Q: What does DFT (r2SCAN) give for ordered CoVSe1.5S1.5 (P-1, no. 2) ((2,2) superlattice)?
A: The average distance from Se to its 3 nearest neighbors is 2.424 Å.

Task: estimate the r2SCAN+D3(BJ) result for TiSnSe4 (C2/m, no. 12).
Answer: average distance from Se to its 3 nearest neighbors 2.640 Å

Q: What does r2SCAN+D3(BJ) give for ordered Zr0.5Ti0.5SeS (P2/m, no. 10) ((2,2) superlattice)?
A: The average distance from Se to its 3 nearest neighbors is 2.627 Å and the average distance from S to its 3 nearest neighbors is 2.488 Å.